| formula | functional | average phonon frequency (HSE06) [cm-1] | E$_{ZPE}$ from HSE06 phonons [meV/atom] | HSE06-calculated lowest vibrational frequency among modes that double the unit cell (negative for an unstable mode) [cm-1] | HSE06 maximum phonon frequency ω$_{max}$ [cm-1] | HSE06-calculated single-axis √⟨u²⟩ of O at T = 0 K [Å] | average O force constant calculated with the HSE06 hybrid functional [N/m] |
|---|---|---|---|---|---|---|---|
| γ-magnesium orthogermanate | harmonic phonons in HSE06 (as a correction to r2SCAN's) | 426 | 79.2 | 146 | 811 | 0.0504 | 258 |